Computed values

## NV⁻ in diamond with side Si at (0, 0, +1)% strain, 0.8% ¹³C and 7% ²⁹Si
VASP (PBE) and PyCCE results
A_iso(¹³C, C1): 105 MHz
nuclear spin memories per defect: 0.285
Ramsey coherence time T2*: 2.95 µs

## negatively charged NV center in cubic SiC strained by (0%, 0%, +1%) with ¹³C and ²⁹Si abundances of 0.53% and 10%
VASP (HSE06) and PyCCE results
A_iso(¹³C, C1): 54.1 MHz
nuclear spin memories per defect: 0.970
Ramsey coherence time T2*: 1.56 µs